With r2SCAN+rVV10, we obtain for a neighbouring pair of S vacancies in one S sublayer of free-standing monolayer 1T-SnS2 an equilibrium charge state at midgap of 1 e.
With dielectric-dependent range-separated hybrid r2SCAN, we obtain for an adatom of H on free-standing monolayer 1T-PtSe2 an equilibrium charge state at midgap of 0.00 e, a highest stable charge state of 1 e and a minimum stable defect charge q_min of -1 e.
With DFT-HSE06, we obtain for a vacancy of S beside a vacancy of S across the layer in free-standing monolayer 1T-HfS2 (remark: a further charge may be stable) an equilibrium charge state at midgap of 2 e, a highest stable charge state of 2 e and a minimum stable defect charge q_min of 0.00 e.
Calculations on Nb_W defect in a free-standing WSi2N4 monolayer with r2SCAN+rVV10 yield an equilibrium charge state at midgap of -1 e.
Calculations on Ta substituting for Mo in free-standing monolayer 2H-MoS2 with DFT-HSE06 yield an equilibrium charge state at midgap of -1 e, a highest stable charge state of 0.00 e and a minimum stable defect charge q_min of -1 e.
With dielectric-dependent range-separated hybrid r2SCAN, we obtain for isolated indium adatom on an unsupported 2H-MoSe2 monolayer an equilibrium charge state at midgap of 1 e, a highest stable charge state of 1 e and a minimum stable defect charge q_min of 0.00 e.
With DFT-HSE06, we obtain for CH on P's site in free-standing monolayer phosphorene an equilibrium charge state at midgap of 0.00 e and a single stable charge state of 0.00 e.
Calculations on substitutional Bi on the N site (Bi_N) in freestanding monolayer h-BN with DFT-HSE06 yield an equilibrium charge state at midgap of 0.00 e, a highest stable charge state of 1 e and a minimum stable defect charge q_min of -1 e.